DFT results

## W–O bond scission of WO* to W* + O* over the Si termination of tetragonal WSi2(112)
rev-vdW-DF2 results
remark: the saddle has no imaginary mode on a rigid slab; a much lower path may exist
W-O distance in the transition state (breaking bond): 2.24 Å
net Bader charge on the adsorbate in the transition state: -1.31 e
zero-point correction to the forward barrier: -0.02 eV

## the reaction WO2Cl2* → WOCl2* + O* on W(110)
rev-vdW-DF2 results
remark: the saddle has no imaginary mode on a rigid slab; it probably has a faster way to split; further bonds break past the saddle
W-O distance in the transition state (breaking bond): 3.09 Å
net Bader charge on the adsorbate in the transition state: -1.90 e
zero-point correction to the forward barrier: -0.02 eV